First-principles data

* RbCrSe₂ in R-3m: PBEsol+SOC net magnetic moment 0.75 μB per atom
* Zr4FeCu3 in Pmmm: PBEsol volume 16.4 Å³ per atom
* Zn₃Al₂S₅Se in R3: PET-OMat-S (machine-learned potential) lowest optical phonon at the zone centre (negative if imaginary) 74.61 cm⁻¹
* Sr₃Zn₄Si₂ in C2/m, (001) plane strained biaxially by +2.25%, remaining dimensions unchanged: LDA density of states within about 0.2 eV of the Fermi level 0.408 states/eV per atom, energy relative to the unstrained cell 9.591 meV/atom, mean in-plane stress, positive in tension 2.883 GPa